{"formula": "reaction Ru(dmpd)2* + O* → Ru(CH3C(CH2)CHC(CH2)CH2)(dmpd)* + OH* on Ru(10-15) precovered with 5.9 O per nm²", "case": "1.69 nm² cell, dmpd: 2,4-dimethylpentadienyl", "xc": "harmonic transition-state theory on rev-vdW-DF2", "remark": "this method missed its lab check on clean surfaces' barriers; the layer rearranges into a higher form than its reference, and a lower one may exist; the search may have missed a lower arrangement of the layer; may be too fast, as any rise to the separated fragments isn't counted", "log10 k_fwd (s⁻¹ per site, unit coverages) at 200 °C": -0.4, "log10 k_fwd (s⁻¹ per site, unit coverages) at 300 °C": 2.0, "log10 k_fwd (s⁻¹ per site, unit coverages) at 400 °C": 3.6}
{"formula": "ZrHCl₃_ads + H_ads → ZrCl₃_ads + H₂_ads on the Al-terminated D023-ZrAl₃(110) surface", "xc": "harmonic transition-state theory on rev-vdW-DF2", "remark": "this method missed its lab check on barriers; a stray imaginary mode, so a lower structure may lie near; no saddle was found on the path", "log10 k_fwd (s⁻¹ per site, unit coverages) at 200 °C": 5.7, "log10 k_fwd (s⁻¹ per site, unit coverages) at 300 °C": 7.9, "log10 k_fwd (s⁻¹ per site, unit coverages) at 400 °C": 9.4}
{"formula": "Al(CH₃CH(CH₂)CH₃)3(ads) → Al(CH₃CH(CH₂)CH₃)2(ads) + CH₃CH(CH₂)CH₃(ads) on RuAl(100), Al termination", "xc": "harmonic transition-state theory on RPBE//rev-vdW-DF2", "remark": "the reactant is unbound in this method, so this means little", "log10(k_f/s⁻¹) at 200 °C": 9.9, "log10(k_f/s⁻¹) at 300 °C": 10.5, "log10(k_f/s⁻¹) at 400 °C": 11.0}
{"formula": "reaction MoHCp(CO)3* → MoH(CO)3* + (Cp)* on Mo(110) precovered with 11.4 O per nm²", "case": "slab cell with a surface area of 1.75 nm²", "xc": "harmonic transition-state theory on RPBE//rev-vdW-DF2", "remark": "a bond is so stretched that an adsorbate may be little more than its pieces; it may split as it lands; the layer has a lower arrangement that the search missed; the barrier may be far too high, as the path may not begin at the reactant's lowest pose; the layer rearranges into a higher form than its reference, and a lower one may exist; DFT didn't follow the whole path; may be too fast, as any rise to the separated fragments isn't counted", "log10(k_f/s⁻¹) at 200 °C": -35.8, "log10(k_f/s⁻¹) at 300 °C": -27.2, "log10(k_f/s⁻¹) at 400 °C": -21.2}